DFT results

| compound | system | theory | remark | log10 γ (reaction probability per gas-phase collision with the surface, no blocking by the layer, 300 °C) |
|---|---|---|---|---|
| dissociation of adsorbed CH3CH2I into adsorbed CH2CH2I and H on Mo(110) at an EtCp precoverage of 2.3 nm⁻² | cell cross-section 1.75 nm^2 | harmonic transition-state theory on r²SCAN+rVV10//rev-vdW-DF2 | the same calculation in rev-vdW-DF2 missed its lab check on clean surfaces' barriers; the path may rise further; any barrier to entering the layer is left out; only an estimate, as no saddle converged; may be too fast, as any rise to the separated fragments isn't counted; a reactant or product has no intact minimum; further bonds break past the saddle | -0.1 |